Computed values

CaCrC in P4/nmm by r2SCAN+rVV10 -> worst-axis ρ0λ 64.1 ×10⁻¹⁶ Ω m²
Ca2RhZn2 in Immm by r2SCAN meta-GGA -> worst-axis ρ0λ 24.7 ×10⁻¹⁶ Ω m²